P2SbSr4 [I-42d, No. 122], arsenic substitutional on antimony, 1 in 4 | r²SCAN+rVV10 | substitution energy: -0.41 eV
Br4Cl2Rb2Te [I4/m, No. 87], (101) facet, 12.2 Å film | r2SCAN meta-GGA (remark: doubtful: the cells may differ in a second way, such as a distortion that only some of them made, so their differences needn't come from the stated change) | surface energy: 0.06 J/m2
Ni5GaSe8 [I-4m2], N substituting for Se (next to 1 Ga and 3 Ni), 1 in 16 | r²SCAN+rVV10 | density of states within about 0.4 eV of the Fermi level: 0.575 states/eV per atom
Mg3Pd2AuGa3 [P-62m], neutral Mg-on-Pd antisite, 27-atom cell | v2-sregTM (remark: doubtful) | density of states within about 0.4 eV of the Fermi level: 0.300 states/eV per atom
Ge2SbTe4 [C2/m, No. 12] | HSE06 hybrid DFT (remark: doubtful: it includes the strain energy of another functional's geometry) | formation energy: -0.01 eV/atom
Pt3Si4Zr2 [Cmce, No. 64] | SevenNet-l3i5 (machine-learned potential) | lowest optical phonon at the zone centre (negative if imaginary): 13.92 cm⁻¹
Hf5Zn3 [P4/mmm, No. 123], (110) facet, 6.8 Å film | r2SCAN meta-GGA | mean distance to the nearest neighbour: 2.806 Å | distance between the film's outermost nuclei: 4.842 Å | shortest distance between two atoms: 2.742 Å
Pd2F5 [P-1], neutral F vacancy (site 3 of 5), 28-atom cell, F-rich | r2SCAN meta-GGA | formation energy: 2.20 eV